Calculated properties

SiB$_{5}$CP$_{5}$ in P3m1; r²SCAN+rVV10; bulk modulus K: 178 GPa
K$_{4}$PbF$_{6}$ (potassium lead fluoride) in R-3c; r²SCAN+rVV10; bulk modulus K: 30 GPa
spinel Y2CdSe4 in Fd-3m; r²SCAN+rVV10; bulk modulus K: 60 GPa
WCuRbCs$_{2}$SeS$_{4}$ in P2$_{1}$/m; DFT (PBEsol); bulk modulus K: 12 GPa